We ran AMSET without the carriers' screening of phonons (r2SCAN's bands fitted to HSE06's, with spin-orbit coupling) on MgBe2Se3 [Cc] and found that its relative contribution of polar optical phonons to electron scattering in the pure crystal at 900 K is 97 %, its best-to-worst-axis S²σ ratio at 900 K from AMSET, at the electron concentration that maximizes the best-axis S²σ is 1.3, its AMSET-calculated best-axis power factor (PF) at 900 K, maximized over electron concentration is 15.3 μW/(cm K²), its σ (AMSET, n_e = 10¹⁹ cm⁻³, T = 900 K) is 33 S/cm and its electron mobility at n = 10¹⁹ cm⁻³ and 900 K (AMSET) is 21 cm² V⁻¹ s⁻¹.

When tetragonal MgZnS2 [P-4m2, No. 115] is calculated with AMSET without the carriers' screening of phonons (r2SCAN's bands fitted to HSE06's, with spin-orbit coupling), the relative contribution of polar optical phonons to electron scattering in the pure crystal at 900 K is 96 %, the best-to-worst-axis S²σ ratio at 900 K from AMSET, at the electron concentration that maximizes the best-axis S²σ is 1.0, the AMSET-calculated best-axis power factor (PF) at 900 K, maximized over electron concentration is 3.9 μW/(cm K²), the σ (AMSET, n_e = 10¹⁹ cm⁻³, T = 900 K) is 43 S/cm and the electron mobility at n = 10¹⁹ cm⁻³ and 900 K (AMSET) is 27 cm² V⁻¹ s⁻¹.

We ran AMSET without the carriers' screening of phonons (r2SCAN's bands fitted to HSE06's, with spin-orbit coupling) on Cd4Te2SeS [I-42m] and found that its relative contribution of polar optical phonons to electron scattering in the pure crystal at 900 K is 95 %, its best-to-worst-axis S²σ ratio at 900 K from AMSET, at the electron concentration that maximizes the best-axis S²σ is 1.1, its AMSET-calculated best-axis power factor (PF) at 900 K, maximized over electron concentration is 4.9 μW/(cm K²), its σ (AMSET, n_e = 10¹⁹ cm⁻³, T = 900 K) is 126 S/cm and its electron mobility at n = 10¹⁹ cm⁻³ and 900 K (AMSET) is 79 cm² V⁻¹ s⁻¹.

We ran AMSET without the carriers' screening of phonons (r2SCAN's bands fitted to HSE06's, with spin-orbit coupling) on Mg3HgTe4 [P-43m] and found that its relative contribution of polar optical phonons to electron scattering in the pure crystal at 900 K is 97 %, its best-to-worst-axis S²σ ratio at 900 K from AMSET, at the electron concentration that maximizes the best-axis S²σ is 1.0, its AMSET-calculated best-axis power factor (PF) at 900 K, maximized over electron concentration is 6.5 μW/(cm K²), its σ (AMSET, n_e = 10¹⁹ cm⁻³, T = 900 K) is 58 S/cm and its electron mobility at n = 10¹⁹ cm⁻³ and 900 K (AMSET) is 36 cm² V⁻¹ s⁻¹.